First-principles data

When a surface Ru atom (bonded to H and 9 Ru; 1.2 Å below the adsorbate-free surface's top heavy atom; one of 2 alike) beside intact adsorbed ZrCp(NMe2)3 on Ru(0001)-p(2×2)-O (θ = 1/4, hcp sites) (surface coverage 0.99 nm⁻²) is calculated with PBEsol ΔSCF on r2SCAN+rVV10 geometries (remark: its lab check passed, but had no case like this), the core-level Ru 3d5/2 binding energy (from the Fermi level, calibrated to one measured line) is 279.60 eV and the core-level Ru 3d5/2 binding-energy shift (relative to the substrate's own line) is -0.39 eV.

We ran r2SCAN with HSE06 band edges on Y incorporated on the Hf sublattice in HZO [#2] (atomically ordered alloy, growth limit most favourable to defect formation, yttrium and hafnium chemical potentials of -8.3 and -9.21 eV, respectively, measured from the elements) (remark: not checked against measurements) and found that its formation energy with Fermi level at valence band top (charge +1) is 1.34 eV, its formation energy with Fermi level at valence band top (charge -1) is 2.74 eV and its formation energy with Fermi level in mid gap is 0.05 eV.

We ran LDA on r2SCAN+rVV10 geometries on a vacuum-separated HfO2 (100) slab containing 6 cation planes and constructed from the non-centrosymmetric orthorhombic structure (space group Pca2_1) (polar axis c, 1×2 cell, bare, doped with 2 N for O and 1 O vacancy per 51 Å² cell, dopants in the second cation layer) (remark: not checked against measurements) and found that its solution energy (taking up NH3 and giving off H2O) is 2.957 eV per N and its change on doping in the vacuum-level step (face near the dopants minus far face) is 0.21 eV.

We ran DD-PBE0 on HSE06 geometries on O on the N site in disilicon dinitride oxide [#36] (charge 0, spin 1/2, about C1 symmetry, nucleus: Si with 1 O at 1.62 Å and 2 N at 1.75 Å, with the most spin) (remark: this charge is never the stable one) and found that its net spin on the atom (in its Voronoi cell) is 0.631 electrons.

When the surface reaction Al(CH3)(ads) + H(ads) → Al(ads) + CH4(ads) on Cu(111) is calculated with RPBE//rev-vdW-DF2, the activation barrier from the separately adsorbed reactants is 1.90 eV.

When BaPt5 [#191] (r2SCAN-relaxed structure) is calculated with PBEsol, the ballistic conductance per area (across the (0001) plane) is 0.603 ×10¹⁵ S/m², the ballistic conductance per area (across the (10-10) plane) is 0.449 ×10¹⁵ S/m², the ballistic conductance per area (across the (11-20) plane) is 0.457 ×10¹⁵ S/m² and the ballistic conductance per area (across the (10-11) plane) is 0.588 ×10¹⁵ S/m².

When a Ga atom (bonded to 3 C, and to 2 Ru and Al of the surface) of intact adsorbed GaMe3 on clean RuAl(110) (surface coverage 1.00 nm⁻²) is calculated with RPBE ΔSCF on r2SCAN+rVV10 geometries (remark: its lab check passed, but had no case like this; its calibration, in a metal, may not carry over; at best metastable, as a reacted form is lower), the core-level Ga 2p3/2 binding energy (from the Fermi level, calibrated to one measured line) is 1116.16 eV.

When the reaction N-H* + RuCpEt(CO)2 → N-RuEt(CO)2* + CpH (RuCpEt(CO)2 = dicarbonyl(cyclopentadienyl)(ethyl)ruthenium) at a full inhibitor layer of acetylacetone (enol) (bound by Hacac + NH2* → C5H7O2* + NH3; 3.4 per nm²), less one molecule per cell, on amorphous Si3N4 with 4.3 NH2 and 4.3 NH per nm² (1.16 nm² cell, gas at 10 Pa) is calculated with transition-state theory on rev-vdW-DF2//r2SCAN+rVV10 (remark: not checked against measurements; an unconfirmed saddle; its edge-sharing tetrahedra may be unusually reactive; one patch of a glass that a learned potential made; the separated products may be too high; the slab has a lower form; with estimated vibrations), the log10 of the net rate per site in s⁻¹, ignoring competing reactions (150 °C) is -23.7, the log10 of the net rate per site in s⁻¹, ignoring competing reactions (250 °C) is -19.5 and the log10 of the net rate per site in s⁻¹, ignoring competing reactions (350 °C) is -16.6.

We ran rev-vdW-DF2 on one Sb atom on free-standing monolayer 1H-TaS2 with one Ta vacancy (remark: not checked against measurements; a trap on the path costs more to leave; leaving the opening costs more) and found that its barrier to pass through the sheet from where it lands is 0.97 eV.

We ran ωB97X-D3(BJ) on gaseous La(tBu)Cl2⁺ (doublet, rearranged, cation of: (tert-butyl)dichlorolanthanum) and found that its Hirshfeld charge on the La atom is 1.00 e, its Hirshfeld charge on each Cl atom is -0.25 e, its Hirshfeld spin population on the La atom is 0.13 and its Hirshfeld spin population on each Cl atom is 0.00.

We ran rev-vdW-DF2 on r2SCAN+rVV10 geometries on the reaction Si-N + H2 → Si-H + H-N of one molecule with one Si-N bond in hydrogenated amorphous silicon nitride (SiN:H) with 20% H (modelled as Si44N62H26) (mean over 3 typical bonds) (remark: the same calculation in r2SCAN+rVV10 missed its lab check on reaction energies; the glass is a bond-switching model; at some sites the attacked bond doesn't fully break) and found that its reaction energy (from the free gas and the empty glass, negative if favourable) is 1.75 eV.

When the wet-etch step in which liquid water breaks the Si-C bond of SiF3-CH2SiH3 (cluster model for SiC or SiCO) (pure water, 3 explicit water molecules added, associative alternative to the lowest pathway identified) is calculated with ωB97M-V/C-PCM//B3LYP-D4 (remark: this method missed its lab check), the Gibbs energy barrier at 25 °C (largest rise from the reactants or any minimum reached first) is 159.1 kJ/mol.

We ran scalar-relativistic r2SCAN on an isolated pair of neutral Cd and Os atoms (lowest electronic state found, relative to the separate atoms) (remark: not checked against measurements; lacks spin-orbit coupling, which matters here) and found that its interaction energy (1.8 Å apart) is 8.932 eV, its interaction energy (2 Å apart) is 3.155 eV, its interaction energy (2.2 Å apart) is 0.519 eV, its interaction energy (2.4 Å apart) is -0.468 eV and its interaction energy (2.6 Å apart) is -0.692 eV.

When Al incorporated on the Sn sublattice in rutile tin dioxide [#136] is calculated with HSE06 (remark: a charge may not be stable; the host's gap may be too narrow; not checked against measurements), the transition level above valence band (0/-1) is 0.76 eV and the transition level below conduction band (0/-1) is 2.11 eV.

We ran LAK on r2SCAN geometries on the F-43m GaAs host with selenium incorporated at 3.12% of the arsenic lattice positions (6.9×10²⁰ cm⁻³) (non-SOC calculation, ordered array of neutral impurities, host at its undoped r2SCAN lattice constants) (remark: not checked against measurements) and found that its Fermi level above the conduction band edge (undoped host with as many electrons in rigid bands) is 0.593 eV and its density of states at the Fermi level (undoped host with as many electrons in rigid bands) is 4.2e+21 per eV per cm³.

When Hf4Al3 [P6/mmm] is calculated with rev-vdW-DF2, the volume is 19 Å³/atom.